Simulation summary

- breithauptite (NiSb) [P63/mmc, no. 194], (11-20) slab, 3.9 Å thin film: LDA WF 4.41 eV
- eta2-CuAl, (100) slab, 3.9 Å thin film: PBEsol WF 4.42 eV
- GeBiSbSe4, neutral Se-on-Sb antisite in a sheet, 28-atom cell: rev-vdW-DF2 (remark: doubtful) WF 5.41 eV
- trigonal WZrC [P3m1, no. 156], (11-20) slab, 6.2 Å thin film: PBE WF 3.22 eV
- tetragonal Au2NiPd [P4/mmm, no. 123], (110) slab, 4.1 Å thin film: PBE WF 5.31 eV
- tetragonal In4CuAg [I422, no. 97], (100) slab, 6.8 Å thin film: PBEsol WF 4.18 eV
- fcc Hf, (110) slab, 9.4 Å thin film: PBE WF 2.81 eV [observed: Hf (P63/mmc): work function 3.53 eV (Richardson plot, bulk metal, thermionic emission)]
- hexagonal TaAs [P-6m2, no. 187], (11-20) slab, 11.8 Å thin film: PBE WF 4.25 eV
- ScInN2 [R-3m], (10-10) surface, 4.7 Å film: PBE WF 4.42 eV
- tetragonal Pt3W [I4/mmm, no. 139], (100) slab, 3.9 Å thin film: PBEsol WF 5.63 eV
- tetragonal Fe2YB2 [I4/mmm, no. 139], (100) slab, 7.2 Å thin film: vdW-DF-cx WF 4.22 eV
- NbRh, (110) film, about 8 Å thick, with Ir for the outermost Rh: LDA WF 4.81 eV
- trigonal BaSi2, (11-20) slab, 6.1 Å thin film: RPBE WF 3.11 eV
- rhombohedral NiPtTe2 [R3m, no. 160], (11-20) slab, 7.8 Å thin film: PBEsol WF 4.77 eV
- MoReO6, 2D sheet: PBE (remark: doubtful) WF 6.51 eV
- monoclinic NbSSe [Pm, no. 6], 2D sheet, 1L: PBE+rVV10L WF 5.80 eV